Calculated properties

optB88-vdW//rev-vdW-DF2 run on MoCl4(ads) on CH3-precovered Mo(110) with a CH3 areal density of 7.1 × 10^14 cm⁻², slab area 1.12 × 10⁻¹⁴ cm² per cell (remark: the same calculation in rev-vdW-DF2 missed its lab check on clean surfaces; an adsorbed state may be short-lived; it may split as it lands) finished: adsorption energy penalty vs. the clean surface (positive = weaker binding) = 3.49 eV
rev-vdW-DF2 run on single O atom bound to the Ru(0001) slab already carrying 1.3 C2H5C5H4 fragments per nm², slab area 1.59 × 10⁻¹⁴ cm² per cell (remark: this method missed its lab check on clean surfaces; the clean surface's cell may differ in width) finished: adsorption energy penalty vs. the clean surface (positive = weaker binding) = -0.04 eV